DFT results

Compound  System  Functional  Remark  Quadrupole coupling C_Q of ⁷¹Ga [MHz]
glassy InGaZnO₄  Ga atom (bonded to 4 O at 1.81 to 1.93 Å), quenched sample no. 3, free of defects  HSE06 on r2SCAN geometries  such values missed their lab check; a learned potential made the glass  31.0